When SnAg2GeS4 (Pmn21, #31) is calculated with r2SCAN meta-GGA, the mean Ag on-site force constant is 39 N/m, the mean Sn on-site force constant is 76 N/m, the mean Ge on-site force constant is 239 N/m and the mean S on-site force constant is 118 N/m. We ran r2SCAN and r2SCAN+rVV10 on Re3Cs3S4I4 (Fm-3m, #225) and found that its high-frequency relative permittivity is 3.95, its vibrational part of the static dielectric constant is 1.98, its optical refractive index is 1.99, its linear birefringence is 0.000, its normal-incidence reflectance below the band gap is 0.109 and its electronic polarizability volume is 58.4 Å³ per formula unit. We ran r2SCAN and HSE06 on BaCu2As2O8 (P21/c, #14) and found that its frequency of the highest polar LO mode is 880 1/cm. We ran r2SCAN meta-GGA on magnesium boronitride (P4/mmm, #123) (remark: By 300 K the gap moves by over half of itself, which is too much for a theory of second order) and found that its large-polaron binding energy for holes is 206 meV and its Fröhlich polaron binding energy E_p (electron) is 77 meV. We ran r2SCAN+rVV10 on PaOI2 (R3m, #160) (evaluated at temperature T = 300 K) and found that its phonon frequency below which 50% of the heat is carried for a grain size of 100 nm is 66 1/cm and its phonon frequency below which 90% of the heat is carried for a grain size of 100 nm is 128 1/cm. We ran r2SCAN meta-GGA on In4Pt4Dy (P63/mmc, #194) and found that its bulk resistivity at room temperature is 15.0 μΩ cm. When Al2CuAgTe4 (I-4, #82) is calculated with r2SCAN and r2SCAN+rVV10, the largest linear electro-optic coefficient is 3.46 pm/V, the maximum n³r is 80.7 pm/V and the largest n³r divided by the dielectric constant along the field is 8.25 pm/V. When TiSrGeO5 (P21/c, #14) (evaluated at temperature T = 600 K) is calculated with r2SCAN meta-GGA, the median mean free path of heat-carrying phonons is 4.7 nm, the median group velocity of heat-carrying phonons is 2.9 km/s and the median lifetime of heat-carrying phonons is 1.7 ps. We ran r2SCAN+rVV10 on NbCrSe4S (P21/m, #11) and found that its one-dimensional rms displacement of Cr atoms at 298 K is 0.089 Å, its one-dimensional rms displacement of Nb atoms at 298 K is 0.078 Å, its one-dimensional rms displacement of Se atoms at 298 K is 0.093 Å and its one-dimensional rms displacement of S atoms at 298 K is 0.081 Å. We ran r2SCAN+U on Mg3Ni5O8 (R-3m) (at 600 K) and found that its lattice thermal conductivity is 9.9 W m-1 K-1, its lattice thermal conductivity without isotope scattering is 10 W m-1 K-1, its κ_L at 100 nm grain size is 6.7 W m-1 K-1, its thermal diffusivity α (lattice only) is 2.3 mm²/s, its constant-volume heat capacity is 4.20 MJ/(m³ K) and its heat-capacity-weighted anharmonic linewidth-to-frequency ratio in percent is 3.0. When rock-salt barium monotelluride (Fm-3m, #225) is calculated with HSE06 + spin-orbit coupling, the undoped thermopower S at 900 K with relaxation time inversely proportional to the DOS is -343 μV K⁻¹. When Mg4SnGe (R-3m) (at 300 K) is calculated with r2SCAN meta-GGA, the κ_L along a is 5.9 W m-1 K-1, the lattice thermal conductivity along the b axis is 5.9 W m-1 K-1 and the κ_L along c is 5.3 W m-1 K-1. We ran r2SCAN+U on Mn4OF6 (P42/nmc, #137) (remark: without LO-TO splitting) and found that its highest-frequency Γ mode without LO–TO splitting is 513 1/cm. We ran r2SCAN meta-GGA on Nb2BN (Cmcm, #63) and found that its pressure derivative of the highest mode frequency is 3.4 cm-1/GPa, its mode Grüneisen parameter γ of the highest optical phonon is 1.41, its smallest Gruneisen parameter of phonon modes at 50 cm-1 and above is 1.0 and its bulk modulus is 298 GPa. When conduction electrons in ordered InAs0.25P0.75 (Amm2, #38) is calculated with r2SCAN + spin-orbit coupling, the Seebeck coefficient α for a doping density of 1e+18/cm³ at room temperature is -157 μV K⁻¹ and the Seebeck coefficient α for a doping density of 1e+19/cm³ at room temperature is -49 μV K⁻¹. When Ti2Ir3In2 (R-3m) is calculated with PBEsol + spin-orbit coupling, the T_c using a Morel–Anderson pseudopotential μ* of 0.10 is 0.00 K and the T_c using a Morel–Anderson pseudopotential μ* of 0.16 is 0.00 K. We ran r2SCAN + spin-orbit coupling on hole transport in caesium hexafluoroarsenate (R-3, #148) (remark: The holes are so heavy that they may hop rather than move in bands, which the calculation assumes) and found that its Seebeck coefficient α for a doping density of 1e+18/cm³ at room temperature is 892 μV K⁻¹, its Seebeck coefficient α for a doping density of 1e+19/cm³ at room temperature is 694 μV K⁻¹, its Seebeck coefficient α for a doping density of 1e+20/cm³ at room temperature is 495 μV K⁻¹ and its Seebeck coefficient α for a doping density of 1e+21/cm³ at room temperature is 297 μV K⁻¹. We ran r2SCAN+U+rVV10 and HSE06 on NH4FeBr3 (P1, #1) and found that its wavenumber of the most intense infrared band is 3268 1/cm, its intensity of the strongest IR band is 687 km/mol, its ΣI_IR is 5106 km/mol and its frequency of the highest polar LO mode is 3447 1/cm. We ran r2SCAN meta-GGA on LaMgPd2P2 (P-3m1) and found that its ħω_p is 3.8 eV, its rms Fermi velocity is 0.52 ×10⁶ m/s, its Allen–Dynes logarithmically averaged phonon energy is 8.2 meV, its ħω̄_2 is 15 meV, its λ⟨ω²⟩ is 150 meV² and its energy below which phonons contribute 50% of the EPC constant λ is 7.2 meV. We ran r2SCAN+U and HSE06 on vanadium(III) orthophosphate (Pnma, #62) and found that its frequency of the highest polar LO mode is 1274 1/cm. When VBaAs2O8 (P21/c, #14) (evaluated at temperature T = 300 K) is calculated with r2SCAN+U, the κ_L along a is 1.1 W m-1 K-1, the lattice thermal conductivity along the b axis is 1.1 W m-1 K-1 and the κ_L along c is 1.2 W m-1 K-1. We ran r2SCAN+U on BaFe2P4O14 (C2/c, #15) and found that its phonon contribution to the Helmholtz free energy (T = 50 K) is 92 meV atom⁻¹, its phonon contribution to the Helmholtz free energy (T = 100 K) is 90 meV atom⁻¹, its phonon contribution to the Helmholtz free energy (T = 200 K) is 82 meV atom⁻¹, its phonon contribution to the Helmholtz free energy (T = 298 K) is 68 meV atom⁻¹, its phonon contribution to the Helmholtz free energy (T = 600 K) is -8 meV atom⁻¹ and its phonon contribution to the Helmholtz free energy (T = 1000 K) is -159 meV atom⁻¹. When TiTl2O3 (Pnma, #62) is calculated with r2SCAN meta-GGA, the one-dimensional rms displacement of Tl atoms at 0 K is 0.042 Å, the one-dimensional rms displacement of Ti atoms at 0 K is 0.041 Å and the one-dimensional rms displacement of O atoms at 0 K is 0.066 Å. When YAsS3 (Ama2, #40) (evaluated at temperature T = 600 K) is calculated with r2SCAN+rVV10, the phonon frequency below which 50% of the heat is carried for a grain size of 100 nm is 41 1/cm and the phonon frequency below which 90% of the heat is carried for a grain size of 100 nm is 159 1/cm.